1. WF6 + CH3OH → W(CH3O)F5 + HF (gas-phase protonolysis): PBE0-D3(BJ)//ωB97X-D3(BJ) (remark: the same calculation in ωB97M-V missed its lab check on activation energies) enthalpy of the singlet transition state relative to the separated reactants at 298 K 52.5 kJ/mol
2. oxygen vacancy in amorphous Ga–Zn–O (Ga:Zn = 1:1), Δμ = 0 relative to ½O2, EF = CBM, sample 5 with 162 atoms: HISS (remark: a learned potential made the glass; not checked against measurements; corrected for the glass's own relaxation) E_form (q = +2, most stable site) 4.41 eV, E_form (q = 0, most stable site) 3.32 eV
3. CH3 overlayer on ZrSi2(021) (Si termination, c < a < b), simulation cell of 0.92 nm² in the surface plane: RPBE//rev-vdW-DF2 (remark: not checked against measurements; the surface itself rearranges) average adsorption energy per adsorbate at a coverage of 8.7 nm⁻² (negative if bound) -1.57 eV
4. Ti-doped t-HfO2 (P42/nmc, 18.8% Ti on cation sites), zero pressure, one Hf26Ti6O64 SQS: r2SCAN+rVV10 (remark: this method missed its lab check; the tetragonal cell is distorted, and is tetragonal only on average; the cell is held, and may deform if free) direction-averaged clamped-strain static permittivity 45.4, smallest eigenvalue of the static εr tensor at zero strain change 18.9, median principal value of the static relative permittivity tensor, constant strain 36.3, ε_max^S (static, largest principal value) 80.9
5. cubic Ta (space group Im-3m), freestanding [111]-oriented nanowire, 0.57 nm in diameter,, 4 atoms per unit cell, T = 300 K, transport along the wire axis: PBEsol on rescaled r2SCAN geometries (remark: not checked against measurements; partly reconstructed from the ideal cut) ballistic Landauer conductance 5.35 G₀, conductance per unit cross-section in the ballistic limit 1.67 ×10¹⁵ S/m², ratio of ballistic conductance per cross-sectional area to that of the bulk 0.926, conductivity normalised by its bulk value at the same constant τ 0.978, ratio of majority-spin to total ballistic conductance 46 %
6. gas-phase dissociation Mo(OEt)⁺ → Mo + OEt⁺ (rearranged): ωB97M-V//ωB97X-D3(BJ) (remark: not checked against measurements) ΔE of dissociation at 0 K 2.26 eV
7. Au(111) with a terrace F density of 0.9 per nm², etch step *AuF2 + *F → AuF3(g) (the Au is an adatom, and takes F from the terrace), lateral cell area of 1.16 nm²: r2SCAN+rVV10 q_Bader(F, reacting atom) at the TS -0.62 e
8. La/Ga co-doped CaTiO3 perovskite (4 La replacing Ca and 4 Ga replacing Ti per 8 f.u.), single stress-free SQS cell, P1, axes apc ≤ bpc ≤ cpc: r2SCAN+rVV10 (remark: this method missed its lab check; the perovskite cell's tilts and polarity may come from its cation order; the cell is polar, so this may be a frozen ferroelectric's response) frequency of the a-polarised soft phonon 84 1/cm, frequency of the b-polarised soft phonon 84 1/cm, soft-mode wavenumber along c 230 1/cm, soft-mode share of the a-axis lattice permittivity 0.14, Δε_soft/ε_ion along b 0.46, proportion of the ionic dielectric response along c arising from the soft phonon 0.21